We ran r²SCAN+rVV10 on rescaled PBEsol geometries on the B step (close-packed, with a triangular microfacet) on the Ti-ended (111) surface of TiN (Fm-3m) (unreconstructed, one layer high, from the vicinal (553) surface with terraces 11.2 Å wide, lowest-energy edge termination in PBEsol at midway chemical potentials, whose least coordinated atom is Ti with 3 neighbours, with 0.67 more N atoms per period than the crystal and its terraces would have) (remark: run without spin, though a magnetic state lies lower; such dipoles came out smaller than the few measured ones) and found that its electric dipole moment of one repeat length of step (positive for work function change ΔΦ < 0) is 0.439 D.
When the [010] step on the (100) surface of tungsten (W) (Im-3m) (unreconstructed, one layer high, from the vicinal (301) surface with terraces 4.7 Å wide) is calculated with LDA on rescaled PBEsol geometries (remark: such dipoles came out smaller than the few measured ones), the electric dipole moment of one repeat length of step (positive for work function change ΔΦ < 0) is 0.021 D.
We ran LDA on rescaled PBEsol geometries on the close-packed A-step edge (square microfacet) on the (111) face of platinum (Pt) (Fm-3m) (unreconstructed, one layer high, from the vicinal (112) surface with terraces 6.4 Å wide) (remark: such dipoles came out smaller than the few measured ones) and found that its electric dipole moment of one repeat length of step (positive for work function change ΔΦ < 0) is 0.061 D.
When the [1-10] step on the (110) surface of rhodium metal (Rh) (Fm-3m) (unreconstructed, one layer high, from the vicinal (3 3 -1) surface with terraces 5.7 Å wide) is calculated with LDA on rescaled PBEsol geometries (remark: such dipoles came out smaller than the few measured ones), the electric dipole moment of one repeat length of step (positive for work function change ΔΦ < 0) is -0.062 D.